Computed values

- Ta [P4₂/mnm], beryllium on a lattice site, the lowest of the inequivalent sites: RPBE on r2SCAN geometries (remark: not checked against measurements) solution energy (against bulk Be) 0.45 eV
- amorphous indium gallium zinc oxide with an atomic ratio of In:Ga:Zn = 2:3:1, O atom (bonded to 2 In, 1 Ga and 1 Zn; 3.43 Å from the defect) at an O vacancy holding two H (charge +2; as one H on metal and a hydroxyl; the missing O was bonded to 2 In and 1 Ga; nearest metals Ga at 1.8 Å, In at 2.1 Å, In at 2.5 Å, Ga at 2.9 Å and Zn at 3.1 Å): HSE06 on r2SCAN geometries (remark: such values missed their lab check; a learned potential made the glass) quadrupole coupling C_Q of ¹⁷O 2.37 MHz
- initially bare β-Si3N4(10-10), then modified (added HF: 0.8 per nm²), recoil ejection of NH from the surface, kick along the outward normal to the group NH as a whole, which has 2 N-Si bonds to the surface and whose N lies 2.06 Å below the highest atom, 1.32 nm² cell at 0 K, one trajectory after a recoil of 9.198 eV: r2SCAN molecular dynamics rise of the NH (at 91.62 fs) 3.51 Å
- GaAs, selenium incorporated on the arsenic sublattice next to a gallium vacancy, charge 0, spin 1, about Cs symmetry, nucleus: As with 3 Ga at 2.44 to 2.46 Å, with the most spin, mean of 2 alike: DD-PBE0 on HSE06 geometries (remark: the ground state is unsure) quadrupole coupling eQVzz/h of ⁷⁵As 52.4 MHz, net spin on the atom (in its Voronoi cell) 0.385 electrons
- uncovered InP(110) surface, reaction MeOH → OMe* + H* (dissociative adsorption), 1.47 nm² cell: rev-vdW-DF2//r2SCAN+rVV10 (remark: not checked against measurements) adsorption energy before reaction (negative if bound) -0.87 eV, reaction energy (from the separated reactants to the product) -0.37 eV
- ZrSi₂ [Cmcm], O at a vacancy trap on the Si sublattice, the lowest of the inequivalent Si sites, O next to 1 Si and 2 Zr, including the vacancy's formation, O taken from H2O with release of H2, removed Si referred to the pure element: r2SCAN+rVV10 on rescaled r2SCAN geometries (remark: not checked against measurements) solution energy (without zero-point energy) 0.77 eV, solution energy (with zero-point energy from r2SCAN) 0.54 eV
- TaN (112̄0) [P6̄2m], ε-phase structure, 15.6 Å slab, relaxed in the 1×1 cell, cut between atomic planes 1.58 Å apart, with N outermost on one side and Ta on the other, on the side cut with N outermost, for the Ta atom 0.61 Å below the outermost atom: r2SCAN (remark: may depend on the slab's thickness; r2SCAN probably overstates the clean faces' magnetism; the clean faces are a reconstruction, which may need heat to form) outward displacement from the bulk site 0.02 Å, lateral displacement from the bulk site 1.45 Å, Bader charge 2.06 e, shortest Ta-N distance 2.171 Å
- amorphous In2O3, In atom (neighbours O at 2.13, 2.18, 2.22, 2.40 and 2.44 Å; H at 1.81 Å; nearest metal In at 3.05 Å; 1.81 Å from the defect) at interstitial H (charge -1; as H on metal; nearest metals In at 1.8 Å, In at 2.0 Å, In at 2.9 Å, In at 3.1 Å and In at 3.1 Å): r2SCAN (remark: such values missed their lab check, which had only other elements; a learned potential made the glass; usually not the lowest form at this charge; includes a lasting rearrangement of the glass) quadrupole coupling C_Q of ¹¹⁵In -324 MHz, field-gradient asymmetry η 0.85
- zinc blende AlN with Ga on 16.7% of the cation sites and Y on 16.7% of the cation sites, stress-free, one quasi-random Al32Ga8Y8N48 cell: HSE06 on r2SCAN+rVV10 geometries (remark: this method missed its lab check) theoretical band gap (counting any defect levels) 4.02 eV
- 4H-SiC [P6₃mc], scandium incorporated on the silicon sublattice next to vanadium incorporated on the silicon sublattice, on the quasi-cubic site of Si and the quasi-cubic site of Si, net spin 1 μB at charge -1 and 2 μB at charge -2: HSE06 + one-dimensional multiphonon theory (remark: the pair isn't bound at some charges; such values missed their lab check badly, and real capture can be far faster) direct multiphonon capture cross-section at 300 K (electron capture at charge -1) 7e-18 cm², direct multiphonon capture cross-section at 150 K (electron capture at charge -1) 2.1e-18 cm², direct multiphonon capture cross-section at 450 K (electron capture at charge -1) 1.1e-17 cm², direct multiphonon capture coefficient at 300 K (electron capture at charge -1) 1.4e-10 cm³/s, activation energy of the capture cross-section near 300 K (electron capture at charge -1) 0.04 eV
- IrSi [Pnma], MnP-type structure, axes b < a < c, in tension along [100], other stresses relaxed: r2SCAN volume change (at 6.2% tensile strain) 1.5 %, volume change (at 7.5% tensile strain) 0.3 %
- substitutional N on an O site near the amorphous SiO₂/amorphous InGaZnO₄ interface, 6.3 Å into the amorphous InGaZnO4 from interface 2: r2SCAN (remark: one site in one model; a metastable level in HSE06; the glass itself may hold the carrier; includes a wider rearrangement of the stack; an unsure charge correction; its depth differs with its charge; the same calculation in HSE06 missed its lab check) transition level above valence band of amorphous InGaZnO4 (+5/+4) 0.79 eV, transition level above valence band of amorphous InGaZnO4 (+4/+3) 0.81 eV
- atomic S on the Si-terminated MnP-type RhSi(011) surface, axes b < a < c, 1.3 S atoms/nm², most stable site: RPBE on rescaled rev-vdW-DF2 geometries (remark: the same calculation in rev-vdW-DF2 missed its lab check on pure metals) adsorption energy (S taken from gaseous H2S minus H2, negative if exothermic) -0.51 eV
- hydroxylated monoclinic HfO2(-111), with 2.3 terminal OH and 2.3 bridging OH per nm², after 4.6 exchanges per nm² of OH for F, one impact of a neutral 50 eV Ar atom, incident along the normal, aimed at a point 0.1 Å from the highest Hf atom, on a line that passes 1.88 Å from F 0.6 Å above the top and 0.10 Å from Hf 0.4 Å below the top, slab at 0 K, at the moment of the greatest force on the projectile: r2SCAN molecular dynamics (remark: the pseudopotentials make the closest collision's repulsion too high; one trajectory, not a mean) force on the projectile 152.5 eV/Å, distance from the projectile to the nearest Hf atom 1.37 Å, depth of the projectile (below the host's highest atom, negative above it) -0.93 Å, kinetic energy of the projectile 1.62 eV
- SiGe (space group F-43m) doped with 3.7×10²⁰ cm⁻³ Be occupying 1.56% of the Si sublattice, ordered alloy, periodic array of neutral dopants, at the undoped r2SCAN lattice, no spin-orbit coupling: r2SCAN (remark: not checked against measurements) Fermi level below the valence band edge (undoped host with as many holes in rigid bands) 0.296 eV, density of states at the Fermi level (undoped host with as many holes in rigid bands) 4e+21 per eV per cm³
- heavily cadmium-doped 4H-SiC (P6_3mc) with 1.56% carbon-site substitution (7.6×10²⁰ cm⁻³), periodic array of neutral dopants, site beside 4 Si (hexagonal), at the undoped r2SCAN lattice, site symmetry 3m, no spin-orbit coupling: HSE06 on r2SCAN geometries (remark: not checked against measurements) theoretical mean energy of the lowest minority-spin Cd p level in the gap (above the valence band edge) 1.92 eV, theoretical bottom of the lowest minority-spin Cd p level in the gap (above the valence band edge) 1.88 eV, theoretical top of the lowest minority-spin Cd p level in the gap (above the valence band edge) 1.93 eV, filling of the lowest minority-spin Cd p level in the gap 100 %, share on Cd of the lowest minority-spin Cd p level in the gap 28 %
- C on Si's site near the interface of SiO2 on the polar faces of 4H-SiC, 5.2 Å into the amorphous SiO2 from interface 2, the C face, (000-1), of 4H-SiC against SiO2, at a site bonded to 4 O, Fermi level at the VBM of 4H-SiC, against graphite and Si: HSE06 (remark: one site in one model; not converged with the cell's size; not checked against measurements) formation energy (charge -2) 15.48 eV
- single Ru atom adsorbed at an A-type, square-microfaceted step of Pd(111): r2SCAN+rVV10 (remark: this method missed its lab check on barriers; the adatom is metastable, as it's lower once it enters or rearranges the surface; the slab's magnetism may be an artefact) hopping barrier on the upper terrace 0.083 eV, hopping barrier along the step's foot 0.576 eV, barrier for descending the step by a hop, from its upper edge 0.741 eV, Ehrlich-Schwoebel barrier by a hop (descent saddle less terrace saddle) 0.802 eV, barrier for descending the step by exchange, from its upper edge 0.010 eV, Ehrlich-Schwoebel barrier by exchange (descent saddle less terrace saddle) 0.071 eV
- interphase-boundary diffusion of In along the coincidence-matched Cu(111)/Ru(0001) interface, matched at 13:12 surface cells, rotated by 16.1°, Ru strained by -2.7% and -2.7%: r2SCAN (remark: this method missed its lab check; an idealized interface) migration barrier of the pair of substitutional In and a vacancy on Cu sites (along [-101]) 0.93 eV, migration barrier of the pair of substitutional In and a vacancy on Cu sites (along [1-21]) 0.93 eV
- amorphous Ga-Zn oxide (Ga:Zn = 2:1), O atom (bonded to 2 Ga and 1 Zn; 2.83 Å from the defect) at interstitial H (charge -1; as H on metal; nearest metals Ga at 1.6 Å, Ga at 2.5 Å, Ga at 2.9 Å, Ga at 3.0 Å and Ga at 3.2 Å): r2SCAN (remark: not checked against measurements; a learned potential made the glass; usually not the lowest form at this charge; without the cell's charged background, about 0.2 eV higher per unit of positive charge; with the core hole its sign may differ) initial-state O 1s binding-energy shift (relative to its element's mean in the defect-free film) -0.32 eV, initial-state O 1s binding-energy shift (relative to the same atom without the defect) -0.02 eV
- m-ZrO₂, gold incorporated on the zirconium sublattice, charge -2, spin 1/2, about C1 symmetry, nucleus: Zr with 7 O at 2.00 to 2.28 Å, 3.67 Å from the atom with the most spin: r2SCAN on HSE06 geometries net spin on the atom (in its Voronoi cell) 0.009 electrons
- AlN, magnesium incorporated on the aluminum sublattice next to a hydrogen interstitial defect, charge -1, spin 1/2, about Cs symmetry, nucleus: Al with 4 N at 1.84 to 1.91 Å, 3.9 Å from the atom with the most spin, mean of 2 alike: PBEsol on HSE06 geometries (remark: this charge is never the stable one; the isotropic part lacks core polarization) isotropic ²⁷Al hyperfine coupling a 46.3 MHz, axial ²⁷Al hyperfine coupling b (A∥ = a + 2b) 3.92 MHz
- aqueous-phase H₃PO₄ attack that cleaves the Sn–O bond of the Sn-silicate model cluster SnF₃-OSi(OH)₃, 3 further explicit waters, etchant at 1 mol/L, a path on which the metal first binds the new group: ωB97M-V/SMD//B3LYP-D4 (remark: this method missed its lab check; includes the metal's uptake of water; the metal may hold too few waters; forms with a further bridge, which can be much lower, were left out) Gibbs energy of the reactant complex relative to the separated reactants (25 °C) -122.8 kJ/mol, Gibbs energy of the first transition state relative to the separated reactants (Sn-O forms, 25 °C) -71.7 kJ/mol, Gibbs energy of the first intermediate relative to the separated reactants (with the bond whole and a new group other than water on the metal, 25 °C) -134.8 kJ/mol, Gibbs energy of the second intermediate relative to the separated reactants (with the bond whole and a new group other than water on the metal, 25 °C) -110.8 kJ/mol, Gibbs energy of the third transition state relative to the separated reactants (Sn-O breaks, 25 °C) -76.6 kJ/mol, Gibbs energy of the product complex relative to the separated reactants (25 °C) -124.6 kJ/mol
- gas-phase reaction Mo(CO)5 + Si(OH)(OSiH3)3 → MoH(OSi(OSiH3)3)(CO)5, second reactant: a molecular model of a lone silanol; surface modeled: silica: PBE0-D3(BJ)//ωB97X-D3(BJ) (remark: not checked against measurements; the path may end in a higher isomer of the product) reaction enthalpy at 298 K -7.0 kJ/mol